- LaNi$_{2}$SnP (space group P4/nmm, tetragonal): DFT-r2SCAN G-modulus 33.6 GPa, A$_{U}$ 0.53
- Sr$_{2}$Cu$_{4}$GeP$_{3}$ (space group P-4m2, tetragonal): DFT-r2SCAN G-modulus 39.7 GPa, A$_{U}$ 0.08